Calculations on the H_i–V_Zr center in zircon-type ZrSiO4 (charge -3, C1 symmetry, local vibrational mode: the only one, mainly a stretch of O-H) with r2SCAN (remark: the neighbours' giving way would lower it by roughly 1%) yield a single-mode anharmonic fundamental ν_01 of 3380 cm^-1, a first overtone ν_02 (anharmonic) of 6556 cm^-1, an anharmonic v = 0 → 1 transition wavenumber on deuteration (H → D) of 2503 cm^-1, an anharmonicity-corrected H/D isotopic wavenumber ratio of 1.350 and a relative anharmonic shift from the harmonic wavenumber of -5.4 %.
Calculations on aqueous Si-O scission with OH⁻ as the etching species (Si(OSiH3)(OH)2-OSiH3 cluster for SiO2) (associative pathway, 2 additional explicit waters, etchant concentration 1 mol/L) with DLPNO-CCSD(T)/CBS//B3LYP-D4 plus ωB97M-V/SMD solvation (remark: this method missed its lab check; the change with temperature is unreliable) yield a log10 of the Eyring rate constant per bond (s⁻¹) at 80 °C and 1 M etchant of 4.1.